Computed values

Formula & System & Theory & Remark & Result \\
\hline
silanol-terminated SiO2(101) in the α-cristobalite structure, αOH = 4.9 OH/nm² (single silanols only) & reaction O-SiMe(OMe)2* + O3 → O-Si(OMe)2(OOOMe)* (oxidant's insertion; following O-H* + SiMe(OMe)3 → O-SiMe(OMe)2* + MeOH; the grafted Si is bonded to one O of the surface), in-plane supercell area 1.63 nm² & rev-vdW-DF2//r²SCAN+rVV10 & not checked against measurements; other bonds change too & reaction energy with the separated reactants as the zero of energy, to the product -2.53 eV \\
dissociation of adsorbed Hf(N(CH3)2)4(NH2) into adsorbed Hf(N(CH3)2)4 and adsorbed NH2 on Hf/N-terminated HfN(100) & - & RPBE//rev-vdW-DF2 & this method puts whole depositions too far uphill & reaction energy with each species adsorbed separately 0.45 eV \\